AgHgMgSe₄Tl in I-4, No. 82, (100) slab | DFT (r2SCAN) | surface energy 0.43 J/m2